| Formula | Space group | Functional | Absorption cross section per particle volume (C_abs/V) for a small sphere immersed in water, 400 to 700 nm [μm²/μm³] | Absorption cross section per particle volume (C_abs/V) for a small sphere immersed in water, 700 to 1350 nm [μm²/μm³] |
|---|---|---|---|---|
| Y4Ni3Si | Pmm2, no. 25 | r2SCAN | 21 | 5.0 |
| CaLa3Zn3 | Cmmm, no. 65 | r2SCAN | 23 | 4.8 |
| YAg2 | Imma, no. 74 | r2SCAN | 33 | 3.8 |
| Pu3Pb | Pm-3m, no. 221 | r2SCAN | 14 | 3.8 |
| Mg2Au4AlSn | R-3m, no. 166 | r2SCAN | 9.4 | 2.2 |
| Ni2PtGe | P4/mmm | r2SCAN | 13 | 2.0 |
| ScMg14In | P4/mmm, no. 123 | r2SCAN | 7.9 | 1.6 |
| CoNi6Sn | P-6m2, no. 187 | r2SCAN | 18 | 3.7 |
| Ba3ScTe2O9 | P-3m1, no. 164 | r2SCAN | 5.1 | 1.8 |
| LaPdP | P63/mmc, no. 194 | r2SCAN | 12 | 1.8 |
| Ni2AsSe2 | P63/mmc, no. 194 | r2SCAN+rVV10 | 15 | 5.0 |
| ZrCuAl | Imm2, no. 44 | r2SCAN | 17 | 6.5 |
| CoZn4 | I4/mmm, no. 139 | r2SCAN | 12 | 3.7 |
| TaV2B4 | Immm, no. 71 | r2SCAN | 15 | 4.9 |
| BaCuAuP | P4/nmm, no. 129 | r2SCAN | 21 | 9.4 |
| SnTeSe4 | P2/m, no. 10 | r2SCAN+rVV10 | 6.7 | 1.9 |
| La6MgIn5 | Cmmm, no. 65 | r2SCAN | 18 | 4.3 |
| Nb2VRu5B2 | P4/mbm, no. 127 | r2SCAN | 5.6 | 1.7 |
| AgAu2SiTe4 | I-42m, no. 121 | r2SCAN+rVV10 | 10 | 10 |
| Hf4Bi2SbAs | P-3m1, no. 164 | r2SCAN | 12 | 5.8 |
| Y2PdIn | P4/mmm, no. 123 | r2SCAN | 20 | 9.6 |
| Sr2PdSi3 | Fmmm, no. 69 | r2SCAN | 15 | 8.3 |
| Mg3Ir3CuGa2 | P-62m | r2SCAN | 17 | 6.2 |
| Ag2Au2Zn7 | Imm2, no. 44 | r2SCAN | 12 | 3.5 |
| Ca2InBiAs | P21/m, no. 11 | r2SCAN+rVV10 | 22 | 5.4 |
| PtTe2 | Pnma | r2SCAN+rVV10 | 14 | 4.3 |
| Ca2MgCu3As4 | P-4m2 | r2SCAN | 11 | 11 |
| SrIr2In2 | P21/m, no. 11 | r2SCAN | 20 | 4.5 |
| MgPd2ZnGa | P21/m, no. 11 | r2SCAN | 22 | 4.5 |
| Zr6MoRh5 | Cmmm, no. 65 | r2SCAN | 14 | 5.2 |
| BaCaPdAg | R3m | r2SCAN | 33 | 6.6 |
| Fe2MnSi | P4/mmm | r2SCAN | 14 | 3.3 |